Simulation summary

With DFT-r2SCAN, we obtain for F_O in the TiN(001)/m-HfO2(010)/TiN(001) stack with 3.7 excess O per nm² (10.0 Å from the electrode's outer plane at interface 1, in the monoclinic HfO2, at a site bonded to 3 Hf, 9.4×10¹³ per cm²) (remark: one site in one model; includes a wider rearrangement of the stack; not checked against measurements) a defect formation energy at the electrode Fermi level, referenced to F2 and O2 molecules of -0.15 eV.